Calculated properties

At the PBEsol on rescaled r²SCAN geometries level, a free-standing [111] nanowire (d = 0.62 nm) of cubic ZrN (Fm-3m) (20 atoms per unit cell, composition Zr10N10) shows a Fermi-level density of states D(EF) after broadening (EF lying in the energy gap) of 0.191 states/(eV atom).

At the RPBE on rescaled r²SCAN geometries level, a freestanding 1.24-nm-thick (100)-oriented thin film of cubic Au (Fm-3m) (6-layer slab) shows an electronic density of states at the Fermi energy, N(EF) of 0.286 states/(eV atom).